DFT results

r2SCAN+rVV10 gives the reaction B-O + HBr → B-Br + H-O of one molecule with one B-O bond in amorphous Si28B6P4O75 (BPSG, 3 B : 2 P : 14 Si) (B–O scission at a site chosen as representative, 1.35 Å bond, target B bound to 3 O, leaving-group O shared by 1 B and 1 Si with a bridging angle of 142°) (remark: the glass is a bond-switching model; the highest of 2 saddles) a ZPE correction to the TS energy (relative to the gas-phase molecule and the empty glass) of 0.07 eV. r2SCAN+rVV10 predicts that the reaction O-Ti(C5H5)(NMe2)2* + O3 → O-Ti(NMe2)2(C5H5O3)* (oxidant's insertion; following O-H* + TiCp(NMe2)3 → O-Ti(C5H5)(NMe2)2* + HNMe2; the grafted Ti is bonded to one O of the surface) on α-cristobalite SiO2(101) terminated by 4.9 non-geminal single silanol groups per nm² (slab model with a 1.63 nm² lateral cell) has a ZPE contribution to the saddle-point energy relative to the separated reactants of 0.03 eV and a ΔZPE of reaction (separated reactants → product) of 0.12 eV. r2SCAN+rVV10 gives the etch step SOCl2(g) → Cl (on 1 Ni) + SOCl (on 2 Ni and 1 O), with the surface's Ni-O parted (SOCl2 breaking its S-Cl bond) on clean NiO(100) surface (periodic surface cell, 1.38 nm² in area) (remark: no Hubbard U; the saddle covers only a later part of the step; the saddle may be that of another motion) a change in zero-point energy from the separated reactants to the transition state of 0.02 eV. r2SCAN+rVV10 gives the reaction Ge-O + NH3 → Ge-NH2 + H-O of one molecule with one Ge-O bond in amorphous GeO2 (at one 1.75 Å bond picked for a low transition state, with the attacked Ge bonded to 4 O, and the leaving O to 2 Ge at an angle of 160° to the bond) (remark: a learned potential made the glass; rough, as the saddle's unstable mode wasn't resolved; the product is barely a minimum) a ZPE correction to the TS energy (relative to the gas-phase molecule and the empty glass) of 0.03 eV. r2SCAN+rVV10 predicts that the reaction Si-O + HF → Si-F + H-O of one molecule with one Si-O bond in La2Si2O7 glass (single site picked for low TS energy, d(Si–O) = 1.61 Å, attacked Si coordination 4 O, leaving O coordination 1 Si + 2 La, angles to the bond at that O = 121°, 125°) (remark: a learned potential made the glass; other bonds change too; rough, as the saddle's unstable mode wasn't resolved; the attacked bond doesn't fully break) has a ZPE correction to the TS energy (relative to the gas-phase molecule and the empty glass) of 0.03 eV. r2SCAN+rVV10 gives the reaction O-H* + AlMe3 → O-AlMe2* + CH4 (first ligand exchange) on GaN(0001) with a 3:1 OH:H2O termination of the top-layer Ga atoms (slab model with a 1.05 nm² lateral cell) (remark: the polar slab has an unscreened field) a ZPE contribution to the saddle-point energy relative to the separated reactants of -0.01 eV and a ΔE_ZPE of the overall reaction, from separated reactants to separated products of 0.07 eV. r2SCAN+rVV10 gives the reaction Si-O + H2S → Si-SH + H-O of one molecule with one Si-O bond in amorphous Si2N2O (at one 1.64 Å bond picked as typical, with the attacked Si bonded to 1 O and 3 N, and the leaving O to 2 Si at an angle of 133° to the bond) (remark: a learned potential made the glass; the attacked bond doesn't fully break) a ZPE correction to the TS energy (relative to the gas-phase molecule and the empty glass) of 0.11 eV and a ZPE(products) − ZPE(free reactant molecule) − ZPE(empty glass) of 0.19 eV. r2SCAN+rVV10 predicts that the reaction Ta-N + H2 → Ta-H + H-N of one molecule with one Ta-N bond in Ta3N5 glass (single typical site: bond length 2.18 Å, Ta under attack with 6 N neighbors, departing N with 3 Ta neighbors and angles to the bond of 92° and 95°) (remark: a learned potential made the glass; the attacked bond doesn't fully break) has a ZPE correction to the TS energy (relative to the gas-phase molecule and the empty glass) of 0.12 eV. r2SCAN+rVV10 gives the reaction Hf-O + H2S → Hf-SH + H-O of one molecule with one Hf-O bond in amorphous HfSiO4 (at one 2.06 Å bond picked as typical, with the attacked Hf bonded to 6 O, and the leaving O to 3 Hf at angles of 111° and 115° to the bond) (remark: a learned potential made the glass; other bonds change too; the attacked bond doesn't fully break) a ZPE correction to the TS energy (relative to the gas-phase molecule and the empty glass) of 0.02 eV and a ZPE(products) − ZPE(free reactant molecule) − ZPE(empty glass) of 0.18 eV. r2SCAN+rVV10 gives the reaction N2H4(g) → NH2* + NH2* (dissociative adsorption; NH2 goes to the Al adatom and NH2 to the Al rest atom) at an adatom and the nearest rest atom (bare Al and bare Al) on clean Al-adatom AlN(0001)-(2×2) surface (slab model with a 1.00 nm² lateral cell) a ZPE contribution to the saddle-point energy relative to the separated reactants of -0.01 eV and a ΔZPE of reaction (separated reactants → product) of -0.04 eV. r2SCAN+rVV10 gives the etch step PF3(g) → F (on 2 Ga) + PF2 (on 1 Ga and 1 O), with the surface's Ga-O parted (PF3 breaking its P-F bond) on bare β-Ga2O3(010) (1.37 nm² cell) (remark: the saddle covers only a later part of the step; the surface is metastable, as it has a lower form) a vibrational zero-point correction to the saddle-point energy relative to the infinitely separated reactants of 0.06 eV. r2SCAN+rVV10 predicts that the reaction Si-O + HF → Si-F + H-O of one molecule with one Si-O bond in amorphous Y2Si2O7 (at one 1.67 Å bond picked as typical, with the attacked Si bonded to 4 O, and the leaving O to 2 Si at an angle of 123° to the bond) (remark: a learned potential made the glass; other bonds change too; the highest of 2 saddles; the H passes by way of another atom; rough, as the saddle's unstable mode wasn't resolved; a higher saddle may lie on the way) has a ZPE correction to the TS energy (relative to the gas-phase molecule and the empty glass) of 0.10 eV. r2SCAN+rVV10 predicts that the reaction Si-C + HBr → Si-Br + H-C of one molecule with one Si-C bond in SiCO glass without hydrogen (carbon content 9 at.%, represented by Si42C10O64) (r(Si–C) = 1.97 Å, one bond chosen for a low product energy, attacked SiO_3C_1, leaving CSi_4, angles to the bond 100°, 110°, 111°) (remark: the glass is a bond-switching model; other bonds change too; the highest of 2 saddles; a higher saddle may lie on the way) has a ZPE correction to the TS energy (relative to the gas-phase molecule and the empty glass) of 0.11 eV. r2SCAN+rVV10 gives the reaction Si-Si + CH3OH → Si-OCH3 + H-Si of one molecule with one Si-Si bond in a-Si:H with 10 at.% H (H12Si108 model) (one scissile bond of 2.47 Å, chosen for a low-energy TS, Si under attack linked to 4 Si, leaving-group Si linked to 4 Si at 102°, 104° and 135° to the scissile bond) (remark: a learned potential made the glass; other bonds change too; some cells of the glass have a lower form; the highest of 3 saddles) a ZPE correction to the TS energy (relative to the gas-phase molecule and the empty glass) of -0.13 eV. r2SCAN+rVV10 gives the reaction Hf-N + H2 → Hf-H + H-N of one molecule with one Hf-N bond in amorphous Hf2Si2O5N2 (at one 2.46 Å bond picked as typical, with the attacked Hf bonded to 5 O and 3 N, and the leaving N to 1 Si and 3 Hf at angles of 94°, 94° and 127° to the bond) (remark: a learned potential made the glass; rough, as the saddle's unstable mode wasn't resolved; a higher saddle may lie on the way) a ZPE correction to the TS energy (relative to the gas-phase molecule and the empty glass) of 0.20 eV.